Simulation summary

[r2SCAN] SrY2MnN4 in Cmcm: ΔEf = -1.3 eV atom⁻¹
[r2SCAN] Ti2Zn5Ge in Pbam: orbital-resolved DOS at EF for Ti 3d (eV⁻¹ per Ti atom) = 1.15, orbital-resolved DOS at EF for Zn 3d (eV⁻¹ per Zn atom) = 0.010, orbital-resolved DOS at EF for Ge 4s (eV⁻¹ per Ge atom) = 0.004, orbital-resolved DOS at EF for Ge 4p (eV⁻¹ per Ge atom) = 0.078